compound, symmetry, case, functional, remark, result, measured
tetragonal HfCu, P4/nmm, on the lattice of HfPd, MACE-MPA-0 (machine-learned potential), without LO-TO splitting, highest zone-center phonon frequency 140 cm⁻¹, -
tetragonal Hf2MoIn, P4/mmm, -, HSE06, -, density of states within about 0.2 eV of the Fermi level 0.380 states/eV per atom; mean Fermi velocity 5.200 10⁵ m/s; shear modulus (Hill average) 60.91 GPa; Young's modulus (Hill average) 158.3 GPa; elastic constant C11 231.2 GPa; elastic constant C12 93.64 GPa, -
monoclinic K2CaCl4, C2/m, "+2% biaxial strain in the (010) plane, other dimensions held", r2SCAN+D4, -, theoretical smallest direct gap 5.739 eV, -
L12 FePd3, -, +3% biaxial strain in the (110) plane, PBEsol, -, volume 14.6 Å³ per atom, -
monoclinic SnC3Si6, Cm, -, LAK, -, density of states within about 0.4 eV of the Fermi level 0.058 states/eV per atom, -
cubic HfNbCr4, F-43m, -, MS-B86bl, -, formation energy 0.03 eV per atom, -
WRuNi2, I4/mmm, -, PBEsol, without LO-TO splitting, highest zone-center phonon frequency 245 cm⁻¹, -
TiC, P6/mmm, on the lattice of TiO, v2-sregTM, -, density of states within about 0.2 eV of the Fermi level 0.664 states/eV per atom, -
rhombohedral CuAlTe2, R-3m, -, HSE12s, -, theoretical band gap 0.00 eV, CuAlTe2 (I-42d): band gap = 2.06 eV (approximate)
tetragonal CsKMnF2Cl4, I-4m2, -, r2SCAN+SOC, -, "largest spin moment on one atom 2.943 μB; largest orbital moment on one atom, in size 0.000 μB", -
rhombohedral LaInSe2, R-3m, -, r2SCAN, -, hole mass (harmonic mean over directions) 0.306 m_e, -
monoclinic InHOSe, P21/m, -, MACE-MPA-0 (machine-learned potential), -, formation energy -1.03 eV per atom, -
rhombohedral YAuSe2, R-3m, -, PBEsol, without LO-TO splitting, highest zone-center phonon frequency 259 cm⁻¹, -
hexagonal Mo3WN4, P-6m2, -, PET-OMat-S (machine-learned potential), -, lowest optical phonon at the zone centre (negative if imaginary) 129.1 cm⁻¹, -
orthorhombic AgInGa2, Pmm2, on the lattice of AgInSn2, HSE06, doubtful: it relaxed to a cell whose proportions differ from the given one's by over 8%, density of states within about 0.2 eV of the Fermi level 0.483 states/eV per atom; mean Fermi velocity 8.412 10⁵ m/s, -
body-centered cubic Ba, -, -, r2SCAN, -, electron-phonon coupling constant λ 0.218; electrons' mean free path at 300 K 13.93 nm, -
rhombohedral AlInS2, R-3m, -, PBEsol, -, elastic constant C33 120.7 GPa; elastic constant C44 14.61 GPa; Poisson's ratio (Hill average) 0.322; longitudinal speed of sound in a polycrystal 4.746 km/s; transverse speed of sound in a polycrystal 2.431 km/s; elastic Debye temperature 299.5 K, -
monoclinic La6As2PSb3, C2/m, -, r2SCAN, -, density 5.943 g/cm³; mean distance to the nearest neighbour 3.132 Å; lattice constant a 7.767 Å; lattice constant b 13.45 Å; lattice constant c 7.819 Å; β of the conventional cell 109.3 °, -
rhombohedral SbN9, R-3, at 2 GPa, r2SCAN+D3(BJ), without LO-TO splitting, highest zone-center phonon frequency 2224 cm⁻¹, -
monoclinic CaN2Cl2, C2/m, +1.6% biaxial strain in the (001) plane, evGW@r2SCAN, -, theoretical band gap 10.92 eV, -
Nowotny–Juza LiZnN, -, +1% uniaxial strain along [111], PBEsol, -, lowest optical phonon at the zone centre (negative if imaginary) 326.2 cm⁻¹; mean lattice thermal conductivity at 300 K 14.55 W/(m K); lattice thermal conductivity across the c axis at 300 K 14.62 W/(m K); lattice thermal conductivity along the c axis at 300 K 14.43 W/(m K); mean lattice thermal conductivity at 300 K with a single isotope of each element 16.98 W/(m K), -
monoclinic SrSc2Te4, P2/m, -, GLLB-SC, -, mean electron effective mass 0.47 electron masses, -
CrB-type VB, -, -, LDA, -, density of states within about 0.2 eV of the Fermi level 0.302 states/eV per atom; mean Fermi velocity 4.085 10⁵ m/s, -
rhombohedral KSr2O6I, R-3, -1.5% biaxial strain in the (11-20) plane, PBEsol, -, static dielectric constant 10.4, -
orthorhombic WGe5C6, C222, -, PET-OMat-S (machine-learned potential), without LO-TO splitting, highest zone-center phonon frequency 730 cm⁻¹, -
orthorhombic MgCd3Te4, Pmm2, +2.4% shear strain between [001] and [010], TASK, -, theoretical smallest direct gap 2.374 eV, -
Co3Ga2B2, Cmmm, -, r2SCAN, -, lowest optical phonon at the zone centre (negative if imaginary) 79.62 cm⁻¹, -
monoclinic Hf2TeSe, Pc, -, optB88-vdW, doubtful: it includes the strain energy of another functional's geometry, formation energy -0.84 eV per atom, -
trigonal SrCaZn2Si2, P-3m1, -, PBEsol, -, "elastic constant C33 63.80 GPa; elastic constant C44 41.06 GPa; Drude plasma energy (mean over directions) 1.920 eV; Drude plasma energy (in the basal plane) 2.170 eV; Drude plasma energy (along c) 1.284 eV; resistivity times mean free path, ρλ (mean over directions) 58.88 10⁻¹⁶ Ω m²", -
K2SeI4, I4/mmm, +1.12% shear strain between [001] and [110], HSE06, -, theoretical smallest direct gap 2.295 eV, -
tetragonal LaScSe2, P4/mmm, -, PET-OMat-S (machine-learned potential), -, formation energy -1.66 eV per atom, -
monoclinic BaHBrCl, Pm, +1% biaxial strain in the (001) plane, r2SCAN+D4, -, lowest optical phonon at the zone centre (negative if imaginary) 46.86 cm⁻¹; mean electronic relative permittivity 2.992; long-wavelength refractive index (mean over directions) 1.730, -